First-principles data

a TiAl (001)/RbCl (100) stack, lattice match 2 was studied in r²SCAN+rVV10, where its minimum distance across the interface d_min equals 2.68 Å and its interfacial dipole energy equals 2.81 eV. Within r²SCAN+rVV10, an AuSn (10-10)/tetragonal BaTiO3 (100) stack is found to have a minimum distance across the interface d_min of 2.13 Å and an interfacial dipole energy of 0.0883 eV. Within r²SCAN+rVV10, a PdSi (101)/MgGeAs2 (001) stack is found to have a minimum distance across the interface d_min of 2.37 Å and an interfacial dipole energy of 0.319 eV. a HfC (100)/cubic C (100) stack was studied in r²SCAN+rVV10, where its minimum distance across the interface d_min equals 1.57 Å and its interfacial dipole energy equals -1.58 eV. P63/mmc Ti3Al(0001) on Amm2 BaTiO3(100) was studied in r²SCAN+rVV10, where its minimum distance across the interface d_min equals 2.05 Å and its interfacial dipole energy equals 0.293 eV. a Pt (111)/AlAsO4 (01-12) stack, lattice match 2 was studied in r²SCAN+rVV10, where its minimum distance across the interface d_min equals 2.05 Å and its interfacial dipole energy equals -1.59 eV. Pm-3m PdCu3(100) on I4mm BaSrTi2O6(110) [perovskite (100)] was studied in r²SCAN+rVV10, where its minimum distance across the interface d_min equals 2.04 Å and its interfacial dipole energy equals 0.620 eV. a Ca (111)/RbSmS2 (10-14) stack was studied in r²SCAN+rVV10, where its minimum distance across the interface d_min equals 2.76 Å and its interfacial dipole energy equals 0.889 eV. P-3m1 Sb2Te(0001) on P21/m In6S7(100) was studied in r²SCAN+rVV10, where its minimum distance across the interface d_min equals 3.13 Å and its interfacial dipole energy equals -0.0763 eV. Within r²SCAN+rVV10, a Rh (111)/AlPO4 (0001) stack is found to have a minimum distance across the interface d_min of 2.08 Å and an interfacial dipole energy of -0.534 eV. a TaVO5 (100)/Si (111) stack was studied in r²SCAN+rVV10, where its minimum distance across the interface d_min equals 1.67 Å. Within r²SCAN+rVV10, a LiPd (10-11)/CaSb2O6 (11-20) stack is found to have a minimum distance across the interface d_min of 1.73 Å and an interfacial dipole energy of -2.29 eV.